RPBE on r2SCAN+rVV10 geometries predicts that an isolated In atom on suspended single-layer h-BN with a V_B defect whose 3 nearest-neighbour atoms are replaced by O (remark: not checked against measurements) has a barrier to pass through the sheet from where it lands of 4.92 eV.
RPBE on r2SCAN+rVV10 geometries predicts that one gold atom on an unsupported 1T-HfSe2 monolayer with two selenium vacancies, one on each side, at the closest possible distance (remark: not checked against measurements; the empty opening is metastable; leaving the opening costs more) has a barrier to pass through the sheet from where it lands of 1.05 eV.
HSE06+rVV10 on r2SCAN+rVV10 geometries predicts that single Na atom on suspended pristine single-layer h-BN, 4% biaxial tension applied (remark: not checked against measurements) has a barrier to pass through the sheet from where it lands of 8.39 eV.
RPBE on r2SCAN+rVV10 geometries gives one bismuth atom on a suspended hexagonal BN single layer with a four-atom nanopore centred on a missing B site, its three neighbours also missing (remark: not checked against measurements) a barrier to pass through the sheet from where it lands of 3.46 eV.
RPBE on r2SCAN+rVV10 geometries predicts that isolated Pb atom on substrate-free 1H-WS2 single layer with a through-thickness S divacancy, one S atom missing from each face at the same lateral site (remark: not checked against measurements) has a barrier to pass through the sheet from where it lands of 6.09 eV.
r2SCAN+rVV10 predicts that one silver atom on an unsupported 1H-WSe2 monolayer with two neighbouring selenium vacancies on the upper side (remark: not checked against measurements) has a barrier to pass through the sheet from where it lands (from above) of 4.36 eV and a barrier to pass through the sheet from where it lands (from below) of 2.65 eV.
rev-vdW-DF2 gives isolated Pt atom on substrate-free 1H-TaS2 single layer with a through-thickness S divacancy, one S atom missing from each face at the same lateral site (remark: not checked against measurements; leaving the opening costs more) a barrier to pass through the sheet from where it lands of 1.07 eV.
r2SCAN+rVV10 predicts that one Ga atom on free-standing graphene with a six-atom hole (one ring) (remark: not checked against measurements; the atom falls into the opening, which then holds it; leaving the opening costs more) has a barrier to pass through the sheet from where it lands of 0.00 eV.